K$_3$TcO$_2$(CN)$_4$ (space group P$\bar{1}$) by r²SCAN -> field gradient Vzz (Tc) -11.1 ×10²¹ V/m², field gradient's asymmetry (Tc) 0.12, quadrupole coupling size (Tc) 34.6 MHz, highest NQR line (Tc) 5.77 MHz, field gradient Vzz (O) -7.40 ×10²¹ V/m², field gradient's asymmetry (O) 0.03
La$_5$Mo$_2$O$_{12}$ (space group P1) by r2SCAN+U -> electrons per atom (filled shells, O 2p) 4.8, band centre from the valence band top (filled shells, O 2p) -3.17 eV
FeInF$_5$ (space group Immm) by HSE -> theoretical least direct gap 3.12 eV
Li$_2$CaMoF$_8$ (space group I$\bar{4}$) by r2SCAN+U -> net magnetic moment 0.2 μB/atom
Sr$_6$InCr(BO$_3$)$_6$ (space group R$\bar{3}$) by r2SCAN with spin–orbit coupling -> orbital moments (spins along c, Cr) -0.025 μB, orbital moments (spins along a, Cr) -0.025 μB
Ca$_2$PtO$_4$ (space group Imma) by r²SCAN -> mean electron effective mass 1.30 m_e
Zr4CSe5 (space group C2/m) by r²SCAN -> electrons per atom (filled shells, Zr 4d) 2.8, electrons per atom (filled shells, C 2p) 3.4, band centre from the Fermi level (filled shells, C 2p) -3.21 eV, electrons per atom (filled shells, Se 4p) 4.5, band centre from the Fermi level (filled shells, Se 4p) -3.08 eV
VNiAl (space group Cmcm) by r²SCAN -> volume 12 Å³/atom
NiSc2TiO6 (space group R3) by r2SCAN+U -> largest spin moment within a sphere 1.69 μB
BaMg$_3$ (space group Cmcm) by r²SCAN -> states at the Fermi level 0.63 per eV per atom
VHSe (space group P2$_1$/m) by r2SCAN+rVV10 -> nearest neighbours (V–H) 1.82 Å, nearest neighbours (V–Se) 2.39 Å
TaV$_3$Ga$_2$ (space group C2/m) by r²SCAN -> plasma frequency 2.25 eV, rms Fermi velocity 2.35 ×10⁵ m/s, resistivity times mean free path 24.6 ×10⁻¹⁶ Ω m², lowest plasma frequency 2.13 eV, highest plasma frequency 2.35 eV, resistivity times mean free path along best axis 23.1 ×10⁻¹⁶ Ω m²
KTaF$_6$ (space group Fm$\bar{3}$m) by r²SCAN -> distance to the next valence band 0.00 eV
YNiCu$_2$ (space group Cmcm) by r²SCAN -> resistivity times mean free path along worst axis 34.9 ×10⁻¹⁶ Ω m²
SrIrPdGaSn (space group P4/nmm) by r²SCAN -> states at the Fermi level per eV per atom of its element (Sn 5p) 0.58
Cu$_2$Au$_3$Ga$_2$ (space group C2/m) by r²SCAN -> electrons per atom (filled shells, Cu 3d) 9.7, band centre from the Fermi level (filled shells, Cu 3d) -3.17 eV, electrons per atom (filled shells, Au 5d) 9.7, band centre from the Fermi level (filled shells, Au 5d) -4.90 eV, electrons per atom (filled shells, Ga 4s) 1.3, band centre from the Fermi level (filled shells, Ga 4s) -6.61 eV
La$_2$MgAl$_7$ (space group P$\bar{4}$m2) by r²SCAN -> width of hyperbolic range 0.00 eV, mean interband ε2 from 800 to 2500 nm 38
Mg2MnPuO6 (space group R3) by r2SCAN+U -> other spins edge below the valence band top 1.04 eV, other spins edge above the conduction band bottom 1.37 eV
Hf$_2$WRu$_5$B$_2$ (space group P4/mbm) by r²SCAN -> field gradient Vzz (Hf) 5.49 ×10²¹ V/m², field gradient's asymmetry (Hf) 0.72, quadrupole coupling size (Hf) 447 MHz, highest NQR line (Hf) 90.6 MHz, field gradient Vzz (W) -2.89 ×10²¹ V/m², field gradient's asymmetry (W) 0.00
SrPdGeN (space group P4/nmm) by r²SCAN -> electrons per atom (filled shells, N 2p) 4.5, band centre from the Fermi level (filled shells, N 2p) -2.85 eV
CaCo$_3$B$_2$ (space group P6/mmm) by r²SCAN -> field gradient Vzz (Ca) 8.13 ×10²¹ V/m², field gradient's asymmetry (Ca) 0.00, quadrupole coupling size (Ca) 8.02 MHz, highest NQR line (Ca) 1.72 MHz, field gradient Vzz (Co) -2.93 ×10²¹ V/m², field gradient's asymmetry (Co) 0.60
LiPaBr$_5$ (space group C2/c) by r2SCAN+rVV10 -> field gradient Vzz (Li) -0.041 ×10²¹ V/m², field gradient's asymmetry (Li) 0.24, quadrupole coupling size (Li) 0.040 MHz, highest NQR line (Li) 0.020 MHz
Cd(C$_4$H$_3$N$_2$Cl)$_2$(SCN)$_2$ (space group P$\bar{1}$) by r2SCAN with spin–orbit coupling -> r2SCAN gap with the coupling 2.61 eV
Rb$_2$N$_2$Te (space group C2/c) by r2SCAN+rVV10 shifted to the HSE06 gap -> refractive index at long wavelengths 2.01, electronic permittivity 4.04, refractive index at 589 nm 2.26, birefringence at long wavelengths 0.021, birefringence at 589 nm 0.013, onset of direct absorption at 1 per μm 2.76 eV